First-principles data

compound & system & theory & remark & ground-state QTAIM charge of O [e] & Bader charge of O with the core hole (hole charge included) [e] \\
\hline
hydroxylated monoclinic HfO2(-111), with 2.3 terminal OH and 2.3 bridging OH per nm² & surface O atom (bonded to 2 Hf, and to C of the adsorbate; 0.8 Å below the adsorbate-free surface's top heavy atom) beside intact adsorbed HCHO, coverage 0.76 per nm² & r²SCAN on r²SCAN+rVV10 geometries & a bond of the surface opens & -1.25 & -0.75 \\